According to PBE+D3, the (10-10) surface of hexagonal ordered Sn0.5Ge0.5 (P6_3mc) (H-terminated 3.7 Å slab) has a CBM depth below vacuum of 3.27 eV.

According to HSE06, the (100) surface of anatase titania (3.8 Å thick) has a CBM depth below vacuum of 4.27 eV. In the lab, TiO2 (anatase, I41/amd) shows an electron affinity of 3.9 eV.

According to HSE06, the (001) surface of rock-salt CaS (Fm-3m) (8.5 Å film) has a CBM depth below vacuum of 1.85 eV.

According to r2SCAN, the (100) surface of tetragonal ordered Ga0.8Al0.2P (I-4) (17.4 Å thick) has a CBM depth below vacuum of 3.48 eV.